Simulation summary

Compound; Symmetry; Case; Functional; Remark; Result
amorphous Ga-Zn oxide (Ga:Zn = 1:1); -; "O atom (bonded to 3 Ga; 2.12 Å from the defect) at an O vacancy (charge +2; the missing O was bonded to 2 Ga and 1 Zn; nearest metals Ga at 2.0 Å, Ga at 2.1 Å, Zn at 2.5 Å, Ga at 3.3 Å and Ga at 3.4 Å)"; HSE06 on r2SCAN geometries; "such values missed their lab check; a learned potential made the glass"; ¹⁷O C_Q 6.02 MHz
(O2)_i in a-InGaO (In:Ga = 1:5); -; located by a void, where at net charge 0 it sits as triplet molecular O2, one end forming a 2.55 Å In–O bond and the other O free of metal bonds; HSE06; "a learned potential made the glass; not checked against measurements, and a related check on crystals missed; one site in one model; includes a lasting rearrangement of the glass"; effective U parameter (correlation energy) 0.43 eV
initially bare Rh(100), after adsorbing 0.9 N per nm²; -; 1.15 nm² cell; r2SCAN+rVV10; "from a provisional projection; its electronic state is in doubt"; "ICOHP(N-Rh), mean for added N bonded to 4 Rh -3.62 eV; ICOBI-derived mean bond order of N–Rh bonds formed by added N having 4 Rh in the first coordination shell 0.56"
reaction CH* → C* + H* on Al-terminated Ni2Al3(10-11); -; -; harmonic transition-state theory on rev-vdW-DF2; this method missed its lab check on barriers; "200 °C forward rate constant, log10(k/s⁻¹) -6.3; 300 °C forward rate constant, log10(k/s⁻¹) -2.9; 400 °C forward rate constant, log10(k/s⁻¹) -0.5; base-10 logarithm of the per-site reverse rate constant in s⁻¹ at 300 °C and unit coverages 1.2"
gas-phase dissociative ionization e⁻ + BMe2(dmp) → BMe2⁺ + dmp + 2 e⁻; -; dmp: 3-dimethylaminopropyl; r2SCAN-D4//ωB97X-D3(BJ); not checked against measurements; thermochemical threshold at 0 K 10.59 eV
NiCp(NO) adsorbed on Ni/Si-terminated NiSi(111) precovered with 2.6 Si per nm²; -; slab area 1.16 × 10⁻¹⁴ cm² per cell; r2SCAN+rVV10//rev-vdW-DF2; "the same calculation in rev-vdW-DF2 missed its lab check on clean surfaces; an adsorbed state may be short-lived"; "adsorption energy (negative values indicate binding) -2.32 eV; change in adsorbate binding energy from the clean surface (positive = weakened, negative = strengthened) 0.95 eV"
single interstitial La atom in a-WO3; -; in charge state +3, mean value across supercells; HSE06 on r2SCAN geometries; "not checked against measurements; a learned potential made the glass; may be too low, as a lower state was found; a lower path may be missing"; energy barrier to migrate 10 Å from the most stable site 2.26 eV
amorphous In-Zn oxide (In:Zn = 1:3); -; "O atom (bonded to 2 In and 2 Zn; 2.89 Å from the defect) at an O vacancy with one H 2.4 Å away (charge -1; as H on metal; the missing O was bonded to 1 In and 3 Zn; the metals nearest to the vacant site are In at 1.7 Å, Zn at 1.8 Å, Zn at 2.0 Å, Zn at 2.3 Å and In at 3.3 Å)"; LAK on r2SCAN geometries; "such values missed their lab check; a learned potential made the glass; it may ionize in a larger cell; metals trap two of the electrons, and in HSE06 such forms are almost never as stable as charge +1"; ¹⁷O C_Q -2.66 MHz
amorphous In-Ga oxide (In:Ga = 3:1); -; "O atom (bonded to 4 In; to 3 In without the defect; 3.58 Å from the defect) at interstitial H (charge -1; as a hydroxyl; nearest metals In at 2.6 Å, In at 2.6 Å, In at 2.9 Å, In at 3.2 Å and In at 3.5 Å)"; HSE06 on r2SCAN geometries; "such values missed their lab check; a learned potential made the glass; metals trap two of the electrons, and in HSE06 such forms are almost never as stable as charge +1"; ¹⁷O C_Q 1.66 MHz
reaction Si3H8* → SiH3SiH2* + SiH3* on Ru/Si-terminated CsCl-type RuSi(110) precovered with 6.2 CO per nm²; -; slab area 0.97 × 10⁻¹⁴ cm² per cell; optB88-vdW//rev-vdW-DF2; "the same calculation in rev-vdW-DF2 missed its lab check on clean surfaces' barriers; it may split as it lands; the barrier may be too high, as the path starts above the reactants' lowest state; the saddle has no imaginary mode on a rigid slab; the surface itself rearranges"; activation energy (Ea) relative to the adsorbed reactant state 0.99 eV
B4C; Cm; Cl_C, at the 2a Wyckoff position, CN = 4 (B), d_avg = 1.56 Å, growth conditions most favourable for incorporation, Δμ(Cl) = -1.49 eV, Δμ(C) = -0.55 eV, zero = pure element; r2SCAN with HSE06 band edges; "not converged with the cell's size; not checked against measurements"; formation energy (charge +2, Fermi level at VBM) 3.32 eV
bare Ru(0001); -; band of the symmetric C-H stretch of CH2 bonded to C and three Ru (one mode per cell) at the reacting site after the step ZnEt2 → ZnEt* + Et*, 1.0 nm² cell; r2SCAN+rVV10; "not checked against measurements; the product may have lower forms"; out-of-plane IR intensity per cell 2.1 km/mol
wurtzite AlN; P63mc; Si_Al–Zr_Al pair, charge +1, spin 1/2, about C1 symmetry, nucleus: Si with 4 N at 1.73 to 1.79 Å, part of the defect, 3.25 Å from the atom with the most spin; HSE06; the isotropic part lacks core polarization; "isotropic part of the ²⁹Si hyperfine tensor -34.5 MHz; anisotropic ²⁹Si hyperfine constant b (A∥ = a + 2b) -1.89 MHz"
bixbyite In2O3; Ia-3; Mg on In's site next to Mo on In's site, charge +1, spin 1/2, on the In site with 6 O at a mean 2.18 Å and the In site with 6 O at a mean 2.19 Å, about C1 symmetry, nucleus: O with 1 Mo at 1.97 Å and 3 In at 2.27 to 2.36 Å, 1.97 Å from the atom with the most spin; r2SCAN on HSE06 geometries; in a test radical the isotropic part was over 25% off the all-electron value; "¹⁷O isotropic hyperfine coupling constant -7.61 MHz; ¹⁷O anisotropic HFCC A_aniso (A∥ = A_iso + 2A_aniso) -6.41 MHz"
rutile SnO2; P42/mnm; Hg_Sn, charge -1, spin 1/2, about C2h symmetry, nucleus: Sn with 6 O at 2.05 to 2.07 Å, 6.73 Å from the atom with the most spin, mean of 2 alike; DD-PBE0 on HSE06 geometries; the isotropic part lacks core polarization; "isotropic component of the tin-119 hyperfine tensor -13.7 MHz; ¹¹⁹Sn dipolar hyperfine coupling T (A∥ = a_iso + 2T) -2.52 MHz"
CHCHCH(ads) on Ir(100); -; -; optB88-vdW//rev-vdW-DF2; the same calculation in rev-vdW-DF2 missed its lab check; E_f (vs. CH4(g), H2(g)) 1.67 eV
AlGa3P4; P-43m; vanadium replacing Al, ordered phase of the alloy, optimal growth conditions for incorporation, chemical potentials of -1.72 eV (V) and -1.37 eV (Al) relative to their elemental references; r2SCAN with HSE06 band edges; "an unsure finite-size correction; not checked against measurements"; formation energy (charge -3, Fermi level at VBM) 8.87 eV
AlGa7As8; F-43m; Cu_i, ordered phase of the alloy; r2SCAN with HSE06 band edges; "a lower state may be missing; spin-orbit coupling matters here, and is left out; less sure for a partly filled d or f shell; a charge may not be stable; the guest may have taken a host atom's site"; "trap level Et − Ev (+1/-1) 1.45 eV; trap depth Ec − Et (+1/-1) 0.04 eV"
Bi at the Σ5 (310)[001] symmetric tilt grain boundary in bcc Mo; -; substituting on the most compressed Mo site, one solute atom per 0.78 nm²; r²SCAN; this method missed its lab check; segregation energy ΔE_seg from a bulk Mo substitutional site (negative if bound) -0.03 eV
Ta5N6; P63/mcm; Cr_Ta, lowest-energy inequivalent site; r²SCAN; -; "net Bader charge of chromium 1.60 e; atomic magnetic moment of chromium 2.52 μ_B; Ω_rel -2.8 Å³; d_min(Cr-N) 2.09 angstrom"
HfO2; Pca21; O_i–O_i pair, charge -1, spin 1/2, about C1 symmetry, nucleus: Hf with 8 O at 2.03 to 2.29 Å, 4.29 Å from the atom with the most spin; HSE06; "this charge is never the stable one; the electron may be partly the host's own; the isotropic part lacks core polarization"; "¹⁷⁷Hf HFC principal value Aii (lowest in magnitude) 4.81 MHz; ¹⁷⁷Hf A-tensor eigenvalue of intermediate magnitude 4.88 MHz; largest-magnitude principal value of the ¹⁷⁷Hf hyperfine tensor 16.4 MHz"
zircon (ZrSiO4); -; Al_Si–H_i pair, energetically preferred configuration in each charge state; HSE06; not checked against measurements; "hydrostatic strain-induced shift in formation energy for charge state q = 0 at ΔV/V = -1.5% 118 meV; hydrostatic strain-induced shift in formation energy for charge state q = 0 at ΔV/V = +1.5% -117 meV; change in defect formation energy at -2% biaxial strain in the (001) plane for charge state 0 128 meV; change in defect formation energy at +2% biaxial strain in the (001) plane for charge state 0 -95 meV; ΔE_form (-1% strain, uniaxial stress ∥ [100], q = 0, most stable orientation) -4 meV; ΔE_form (+1% strain, uniaxial stress ∥ [100], q = 0, most stable orientation) -58 meV"
Si-site vacancy close to the SiO2/Si0.5Ge0.5(001) interface with relaxed Si0.5Ge0.5; -; 0.8 Å into the Si0.5Ge0.5 from interface 2, at a site bonded to 1 Ge + 2 O + 1 Si; HSE06; "one site in one model; the defect moves or rebonds away from this site; this method missed its lab check"; U_eff (q = -1) 0.35 eV
IrSi (001) surface; Pnma; MnP-type structure, axes b < a < c, 18.8 Å slab, with a stepped cut in a cell of 5.54 × 6.50 Å, for the Ir atom 1.42 Å below the outermost atom; r²SCAN; r2SCAN probably overstates the clean faces' magnetism; "net Bader charge -1.10 e; d_min(Ir-Si) 2.356 angstrom"